Simulation summary

crystal, space group, case, theory, remark, result
normal-density amorphous SiO2 generated by bond switching, -, "reaction Si-O + HCl → Si-Cl + H-O of one molecule with one Si-O bond, single typical site: bond length 1.62 Å, Si under attack with 4 O neighbors, departing O with 2 Si neighbors and a bond angle of 156°", rev-vdW-DF2 on r²SCAN+rVV10 geometries, "barely checked against measurements; the glass is a bond-switching model; probably about 0.2 eV too low, to judge by coupled cluster on molecules; the attacked bond doesn't fully break", TS energy (relative to the isolated molecule and bare glass) 1.71 eV; barrier height from the molecule's lowest-energy configuration adjacent to the bond 2.09 eV
Aurivillius-phase SBT, Cmc2_1, interstitial B (B_i), r²SCAN with HSE06 band edges, a lower state may be missing; a further charge may be stable, maximum stable charge state 3 e; lowest stable defect charge state 0.00 e
post-reaction complex for the gas-phase silyl transfer GaF3 + Si2Cl6 → Ga(SiCl3)F2 + SiCl3F, -, in the singlet electronic state, ωB97M-V//ωB97X-D3(BJ), not checked against measurements, enthalpy relative to the separated reactants at 298 K -136.5 kJ/mol
C, Fd-3m, "Be on C's site next to Ge on C's site, charge -1, spin 1/2, about C3v symmetry, nucleus: C with 4 C at 1.52 to 1.56 Å, 2.67 Å from the atom with the most spin, mean of 3 alike", r²SCAN on HSE06 geometries, in a test radical the isotropic part was over 25% off the all-electron value, A_iso(¹³C) 10.5 MHz; anisotropic ¹³C HFC A_aniso (A∥ = A_iso + 2A_aniso) 1.93 MHz
gaseous C2F5CH=CH2, -, "name: 3,3,4,4,4-pentafluoro-1-butene", CCSD(T)//ωB97X-D3(BJ), not checked against measurements; the ion is at best metastable; a dipole-bound anion wouldn't show in this basis, adiabatic electron affinity (anion strongly elongated) -0.30 eV
splitting of the silicon–chlorine bond of Si(SiH3)3–Cl (a cluster mimicking silicon etched with a halogen) by OH⁻ in water, -, "direct reaction in 1 M etchant without forming an adduct, 6 extra explicit solvent waters", LC-ωPBE-D3(BJ)/SMD//B3LYP-D4, this method missed its lab check, ΔG of the reactant complex vs. separated reactants (25 °C) 27.4 kJ/mol; ΔG(separated reactants → product complex) at 25 °C -69.4 kJ/mol
β-Si3N4(0001) surface with 6.0 OH/nm² and 6.0 NH/nm², -, "reaction O-H* + Si2Cl6 → O-Si(SiCl3)Cl2* + HCl (first ligand exchange; SiCl3 = trichlorosilyl), slab area 1.50 nm² per cell", r²SCAN+rVV10, "a more strongly bound state lies off this path; the gas binds more strongly elsewhere, from where a barrier would be higher", ΔZPE_ads (pre-reaction state) 0.01 eV
gas-phase dissociative ionization e⁻ + HfCl2(NMe2)2 → HfCl2(NMe2) + NMe2⁺ (rearranged) + 2 e⁻, -, -, PBE0-D3(BJ)//ωB97X-D3(BJ), not checked against measurements, thermodynamic energy threshold E_thr at 0 K 9.90 eV
zircon (ZrSiO4), -, "complex of La replacing Zr and N replacing O (La_Zr–N_O), charge 0, spin 1, about Cs symmetry, nucleus: O with 1 Si at 1.60 Å and 2 Zr at 2.14 to 2.27 Å, 2.69 Å from the atom with the most spin, mean of 2 alike", DD-PBE0 on HSE06 geometries, the ground state is unsure, ¹⁷O isotropic hyperfine coupling constant -2.10 MHz; electron–nuclear dipolar coupling constant T for ¹⁷O (A∥ = A_iso + 2T) -3.01 MHz; N↑ − N↓ in the atom's Voronoi cell 0.032 electrons
a free-standing (-111) film of 6 cation layers cut from monoclinic (P21/c) ZrO2, -, "bare, doped with 1 Zn for Zr and 1 O vacancy per 44 Å² cell, dopants in the outermost cation layer", r²SCAN+rVV10, not checked against measurements, "incorporation energy of Zn from wurtzite ZnO, with monoclinic ZrO2 as by-product 0.415 eV per Zn; doping-induced change in the vacuum level difference (dopant-side surface minus opposite surface) 0.08 eV"
amorphous In-Zn-O with In:Zn = 1:5, -, "O atom (neighbours Zn at 1.87 Å (which has 5 O), Zn at 1.94 Å (4 O), In at 2.19 Å (5 O), In at 2.32 Å (4 O); 4.29 Å from the defect) at an O vacancy holding one H (charge 0; as H on metal; the missing O was bonded to 2 In and 1 Zn; nearest metals Zn at 2.0 Å, In at 2.1 Å, In at 2.6 Å, Zn at 2.8 Å and Zn at 3.0 Å)", LAK on r²SCAN geometries, a learned potential made the glass; it may ionize in a larger cell; this form is never the stable one in HSE06, Ns↑ − Ns↓ in the atom's PAW sphere 0.005 electrons; p-projected spin density integrated over the atomic PAW sphere 0.046 electrons
surface reaction NH* + O* → OH* + N* on the Hf/N-terminated HfN(100) surface, -, -, rev-vdW-DF2, -, "stretched N-H bond length in the TS geometry (bond breaking) 1.41 Å; transition-state H–O distance for the bond being formed 1.21 Å; imaginary frequency of the transition state (magnitude, rigid slab) 1279 cm⁻¹; net Bader charge of the adsorbate at the transition state -2.08 e; zero-point energy contribution to the forward activation barrier -0.10 eV"